First-principles data

Task: estimate the r²SCAN+rVV10 and r²SCAN result for Ca2SiSe4 (Pnma).
Answer: mean longitudinal polar phonon 32 meV

Task: estimate the r2SCAN meta-GGA result for MgZnSeS (R3m).
Answer: mean longitudinal polar phonon 40 meV

Q: What does r²SCAN+rVV10 and r²SCAN give for Sr3BiP (Pnma)?
A: The mean longitudinal polar phonon is 17 meV.

Task: estimate the r2SCAN meta-GGA result for BiZrTaO6 (P-31c).
Answer: mean longitudinal polar phonon 65 meV

Task: estimate the r2SCAN meta-GGA result for CsMgH3 (R-3m).
Answer: mean longitudinal polar phonon 106 meV

Q: What does r²SCAN+rVV10 and r²SCAN give for beta-CsBiS2?
A: The mean longitudinal polar phonon is 22 meV.

Task: estimate the r2SCAN meta-GGA result for TiSn2O6 (P42/mnm).
Answer: mean longitudinal polar phonon 81 meV

Task: estimate the r²SCAN+rVV10 and r²SCAN result for Sn3As4 (P-43m).
Answer: mean longitudinal polar phonon 25 meV

Q: What does r2SCAN meta-GGA give for CaAgScS3 (P21/m)?
A: The mean longitudinal polar phonon is 34 meV.

Task: estimate the r²SCAN+rVV10 and r²SCAN result for AlAsS4 (I222).
Answer: mean longitudinal polar phonon 50 meV

Task: estimate the r2SCAN meta-GGA result for Cu2ZrTeSeS (C2/m).
Answer: mean longitudinal polar phonon 25 meV

Q: What does r2SCAN meta-GGA give for Ba2HfZrO6 (Fm-3m)?
A: The mean longitudinal polar phonon is 68 meV.